{"formula": "MnFeCoNi", "sg": "#59", "case": "1/1 SL", "xc": "DFT-PBE", "mean Ni–neighbor distance (8 nearest neighbors) [Å]": 2.469}